Computed values

crystal & space group & theory & effective mass of electrons [mₑ] \\
\hline
rhombohedral B$_{3}$Al$_{2}$As$_{4}$Sb & R3m & PBEsol & 0.24 \\
tetragonal Cs$_{2}$SnCl$_{5}$I & I4mm & r2SCAN+D3(BJ) & 0.48 \\
monoclinic CsRb$_{5}$OTe$_{2}$ & Cm & AK13 & 0.87 \\
Mg5CdHfO8 & Immm & r2SCAN+D3(BJ) & 0.35 \\